DFT results

DFT (r2SCAN) run on Cs2LiAlCl6 (Fm-3m), +2.25% biaxial strain in the (111) plane finished: lowest optical phonon at the zone centre (negative if imaginary) = -52.66 cm⁻¹
TM run on RbInO2 (R3m) finished: volume = 15.6 Å³/atom